Computed values

Na$_{2}$K$_{2}$SSe (P4mm, tetragonal), substitutional tellurium impurity at the sulfur site (Te$_\text{S}$), 1 out of 4
functional: PBEsol
substitution energy: 0.48 eV

stannic sulfide (I$\bar{4}$2d, tetragonal), substitutional aluminum impurity at the tin site (Al$_\text{Sn}$), 1 out of 10
functional: PET-OMat-S (machine-learned potential)
remark: doubtful: it relaxed to a cell whose proportions differ from the given one's by over 8%
substitution energy: -0.98 eV

TiMo3S2Se6 (Cm), As substituting for S (next to 3 Mo), 1 in 4
functional: LDA
remark: doubtful: it includes the strain energy of another functional's geometry
substitution energy: 2.06 eV

CuNiLa$_{2}$Ge$_{4}$ (C2, monoclinic), substitutional gallium impurity at the germanium site (Ga$_\text{Ge}$) (site 2 of 4), 1 out of 16
functional: PBEsol
substitution energy: 0.24 eV

Ti5Ge3N (P63/mcm), S substituting for N, 1 in 4
functional: HSE06
remark: doubtful: it includes the strain energy of another functional's geometry
substitution energy: 0.94 eV

Ni$_{5}$Ge$_{3}$ (P6$_{3}$/mcm, hexagonal), substitutional aluminum impurity at the germanium site (Al$_\text{Ge}$), 1 out of 12
functional: SOGGA
remark: doubtful: it includes the strain energy of another functional's geometry
substitution energy: -0.45 eV

Sc$_{3}$Te$_{4}$ (Pbam, orthorhombic), substitutional iodine impurity at the tellurium site (I$_\text{Te}$) (4-fold site), 1 out of 16
functional: r²SCAN+SOC
remark: doubtful: it includes the strain energy of another functional's geometry
substitution energy: 0.29 eV

stannite-type ZnCu$_{2}$SiTe$_{4}$, substitutional selenium impurity at the zinc site (Se$_\text{Zn}$), 1 out of 4
functional: PBEsol
remark: doubtful
substitution energy: 1.78 eV